Simulation summary

Compound & Symmetry & Case & Functional & Remark & Result \\
\hline
Dion–Jacobson layered perovskite CsSr2Nb3O10 & - & - & HSE & - & computed largest gap near E_F 2.891 eV; computed highest occupied to lowest unoccupied eigenvalue gap 2.891 eV \\
TiRuRhZn & - & (110)-oriented slab, approximately 9 Å thick, with Co on the outermost Rh sites & r²SCAN & - & density of states N(E) averaged over approximately E_F ± 0.2 eV 0.701 states/eV per atom \\
Pd2AsSe & P2_1/c & - & r²SCAN & - & unit-cell edge length a 7.967 Å; lattice parameter b 6.301 Å; unit cell dimension c 5.823 Å; density ρ 8.385 g/cm³; mean nearest-neighbour distance 2.514 Å; conventional-cell β 96.35 degrees \\
scandium sesquiselenide & C2/c & Ti_Sc defect (site 1 of 2), on 1 of 12 sublattice sites & GGA-PBEsol & doubtful & substitution energy E_sub 1.57 eV \\
ordered Cs0.75Rb0.25AuO & Imm2 & - & GGA-PBEsol & - & CBM effective mass 0.30 m₀ \\
B1 titanium(IV) carbide & - & Si_C defect, on 1 of 27 sublattice sites & MS0 & - & density of states N(E) averaged over approximately E_F ± 0.4 eV 0.141 states/eV per atom \\
La8SbPTe6 & C2/m & - & GGA-PBEsol & - & formation energy from the elements -1.58 eV atom⁻¹ \\
ZrTiN & Pmmn & (100) surface plane, 9.5 Å thick layer & rMS-RPBEl & - & density of states N(E) averaged over approximately E_F ± 0.2 eV 0.777 states/eV per atom \\
Ca2Mg3Au2Ga & Cm & - & SOGGA & doubtful: it includes the strain energy of another functional's geometry & formation energy from the elements -0.49 eV atom⁻¹ \\
cadmium diarsenide & I4_122 & Na_Cd defect, on 1 of 8 sublattice sites & LDA & doubtful: it includes the strain energy of another functional's geometry & substitution energy E_sub 0.08 eV \\
Hg7ZnSe3Te5 & Cm & neutral Hg vacancy (site 4 of 7), 48-atom cell, from the pure elements & PBEsol+D3 & doubtful: it includes the strain energy of another functional's geometry & formation enthalpy 1.62 eV \\
Mg3Ta2TiOs6 & Cmmm & - & GGA-PBEsol & - & compression modulus 203 GPa \\
akimotoite (MgSiO3) & R-3 & Zr substituting for Mg, 1 in 8 & r²SCAN & - & substitution energy E_sub 4.38 eV \\
LaY3AgAu & I4/mmm & - & HSE & - & computed VBM–CBM gap 0.00 eV \\
Co2Zr3Si4 & C2/m & - & r²SCAN & - & density of states N(E) averaged over approximately E_F ± 0.4 eV 0.568 states/eV per atom \\
Pt3Cu & - & (110) film, about 10 Å thick ({100} on the underlying cubic axes), with Ti for the outermost Pt & HSE & - & magnetic moment per atom 0.43 Bohr magnetons per atom \\